DFT results

At the PET-OMat-S (machine-learned potential) level, InGa4PSb4 (R3m) shows a lowest q = 0 optical phonon frequency ν_opt (minus sign if imaginary) of 29.20 cm-1.